Computed values

crystal & space group & case & functional & remark & electron affinity [eV] & experimental value \\
\hline
Cu$_2$CsCl$_2$I (100) & P2$_1$/m, monoclinic & d$_{slab}$ = 7.1 Å & GAM & - & 2.22 & - \\
ordered PbSe$_{0.5}$Te$_{0.5}$ (101) & I4$_1$/amd, tetragonal & d$_{slab}$ = 11.2 Å & HSE06 & - & 3.49 & - \\
CaRb$_2$Br$_4$ (010) & C2/m, monoclinic & d$_{slab}$ = 10.8 Å & r2SCAN+rVV10+SOC & - & 1.99 & - \\
CoAgCl$_3$ & - & isolated sheet & HSE06 & - & 4.40 & - \\
Ga2Ge2O7 & P21/c & (010) surface, 14.6 Å film & vdW-DF3-opt1 & - & 5.97 & - \\
AsP & - & isolated sheet & HSE06 & - & 3.79 & - \\
SnPb$_5$S$_4$Se$_2$ (10$\bar{1}$0) & P$\bar{3}$m1, trigonal & d$_{slab}$ = 7.3 Å & SOGGA & - & 4.08 & - \\
AlSiTe & R$\bar{3}$m, rhombohedral & isolated sheet, 1 ML & r2SCAN+rVV10 & - & 3.36 & - \\
ZnMg$_2$S$_2$Se (100) & Cmc2$_1$, orthorhombic & d$_{slab}$ = 6.0 Å & r2SCAN+D4 & - & 2.57 & - \\
KTlO & C2/m & (010) surface, 7.2 Å film & r2SCAN & - & 2.05 & - \\
In2GaP2Sb & Cm & (010) surface, 8.4 Å film & r2SCAN & - & 3.79 & - \\
WYN$_3$ (010) & Ama2, orthorhombic & d$_{slab}$ = 14.5 Å & PBEsol & - & 3.37 & - \\
MoW$_4$S$_6$Te$_4$ & Cm, monoclinic & isolated sheet, 1 ML & r2SCAN+D3(BJ) & doubtful & 3.51 & - \\
MgZnSe2 & Pna21 & (010) surface, 8.2 Å film & optB88-vdW & - & 3.64 & - \\
thallium(I) oxide & R$\bar{3}$m, rhombohedral & isolated sheet, 4 ML & LDA & - & 4.24 & - \\
α-manganese dioxide (110) & - & d$_{slab}$ = 20.6 Å & PBEsol & not the ground state & 6.71 & MnO2 (β, P42/mnm): electron affinity = 5.29 eV (pyrolytic, high vacuum after heat treatment) \\
LiCl$_2$ (100) & P$\bar{1}$, triclinic & d$_{slab}$ = 14.0 Å & PBEsol & - & 4.33 & - \\
potassium hexafluorobromate (11$\bar{2}$0) & R$\bar{3}$m, rhombohedral & d$_{slab}$ = 7.7 Å & PBEsol & - & 4.56 & - \\
BaGeOsO$_6$ (11$\bar{2}$0) & P312, trigonal & d$_{slab}$ = 5.2 Å & r2SCAN & - & 3.78 & - \\
VZrHfS$_6$ & Cm, monoclinic & isolated sheet, 1 ML & HSE06+D3(BJ) & - & 5.71 & - \\
Pb$_2$CsF$_5$ (100) & I4/mmm, tetragonal & d$_{slab}$ = 4.7 Å & r2SCAN & doubtful: the cells may differ in a second way, such as a distortion that only some of them made, so their differences needn't come from the stated change & 0.82 & - \\
TaAsO5 & - & (100) film, about 10 Å thick (on the ordered crystal's own axes) & LDA & - & 5.75 & - \\
Al2CO & I-42d & (110) surface, 7.8 Å film & GAM & - & 3.72 & - \\
Sn$_2$SrSe$_3$ (10$\bar{1}$0) & P$\bar{3}$m1, trigonal & d$_{slab}$ = 7.4 Å & PBEsol & - & 4.45 & - \\